DFT-LDA gives N substituting for O (site 3 of 6) in La3YO6 (space group P3m1) (1 in 18) a lattice parameter along the a axis of 3.828 Å, a lattice parameter c of 11.81 Å, a doped-site bond distance d$_{avg}$, averaged over the 6 nearest neighbours of 2.690 Å and a change in cell volume per atom of 0.574 %.